Simulation summary

crystal & case & method & remark & bond length N-C [Å] & bond length N-Si [Å] & hydrogen-bond length from H to its acceptor (accepted from O) [Å] & height above the adsorbate-free surface's top heavy atom [Å] \\
\hline
amorphous SiO$_{2}$ with 4.1 OH groups/nm² & N atom (in C4H13N2Si; bonded to 2 C and Si; accepting an H bond from O) of the adsorbed product of the step O-H* + SiH(NMe2)3 → O-SiH(NMe2)2* + HNMe2, coverage 0.69 per nm² & r2SCAN+rVV10 & one small patch, and a learned potential made the glass; the surface is metastable, as it has a lower form; the product may have lower forms & 1.47 & 1.76 & 1.63 & 0.6 \\